Within ωB97X-D3(BJ), an intermediate of the gas-phase ligand exchange Ru(acac)2(CO)2 + BH3 → RuH(acac)(CO)2 + BH2OC(CH3)(CHC(CH3)(O)) (singlet, with both the old and the new bonds; acac: acetylacetonate) is found to have a length of the Ru–O bond that is cleaved in the reaction of 2.09 Å, a MBO(Ru–O) for the bond broken during the reaction of 0.35, a length of the B–H bond that is cleaved in the reaction of 1.34 Å, a MBO(B–H) for the bond broken during the reaction of 0.48, a separation of the ruthenium and hydrogen atoms between which the reaction forms a bond of 1.67 Å and a Ru-H Mayer bond order (bond formed by the reaction) of 0.47.
Within ωB97X-D3(BJ), the gas-phase protolysis Ru(dmpd)2 + CH3OH → Ru(CH3O)(dmpd) + Hdmpd (Hdmpd: 2,4-dimethyl-1,3-pentadiene, dmpd: 2,4-dimethylpentadienyl) is found to have a r_Ru–O (new bond in product 1) of 1.87 Å, a Ru-O Mayer BO (bond formed, product 1) of 0.77, a Hirshfeld charge q(Ru) in the first product of 0.42 e, a H-C distance (new bond, second product) of 1.10 Å and a Mayer bond order (MBO) of the newly formed H–C bond in the second product of 0.96.